[r2SCAN+rVV10] TlInO2Cl2 [P21/m]: net magnetic moment = 0.00 μB per atom
[r2SCAN+rVV10] Tl2O2(CO3) [Cmcm]: net magnetic moment = 0.00 μB per atom
[DFT-r2SCAN] Li2TiO3 [Cmc21]: net magnetic moment = 0.00 μB per atom
[DFT-r2SCAN] colquiriite-type LiSrAlF6: net magnetic moment = 0.00 μB per atom
[DFT-r2SCAN] CaLa3Ru2 [P6/mmm]: net magnetic moment = 0.00 μB per atom
[DFT-PBEsol] Na2MoO4 [Fddd]: net magnetic moment = 0.00 μB per atom
[DFT-r2SCAN] U3Si2 [P4/mbm]: net magnetic moment = 0.00 μB per atom
[DFT-r2SCAN] Ru2AuAl3 [P4/mmm]: net magnetic moment = 0.00 μB per atom